Calculations on tetragonal NbSc₄Si₄V₃ in #121 with SevenNet-l3i5 (machine-learned potential) yield a lowest optical-branch frequency at the BZ center (negative for an imaginary mode) of 79.70 1/cm. Calculations on tetragonal gallium monoxide in #139 with DFT (r2SCAN) yield a ρ_calc of 5.200 g/cm³, a nearest-neighbor distance averaged over all atoms of 2.010 Å, an a-axis lattice constant of 3.633 Å, a cell length c of 8.296 Å and an average Ga-site bond length (4 nearest neighbors) of 2.010 Å. With hybrid DFT (HSE06), we obtain for LiNi in R-3m (on the lattice of MgNi) a magnetic moment of 0.31 μB per atom. With DFT (LDA), we obtain for orthorhombic HfIn₃Nb₂Ti₆ in #65 a DOS within ~0.4 eV of E_F of 1.194 states/eV per atom. With DFT (r2SCAN), we obtain for orthorhombic Br₅CsMgRb₂ in #71 (remark: doubtful) an orientationally averaged effective hole mass (harmonic average) of 2.233 m_e. Calculations on MgBeSi2As4 in I-4 with DFT (PBEsol) yield an E_form of -0.20 eV atom⁻¹. Calculations on orthorhombic CaMg₂Se₃ in #71 with N12-SX yield a computed minimum direct energy gap of 3.155 eV. With r²SCAN+rVV10, we obtain for monoclinic C₃Ge₂Si₄Sn in #8 a DOS within ~0.2 eV of E_F of 0.095 states/eV per atom.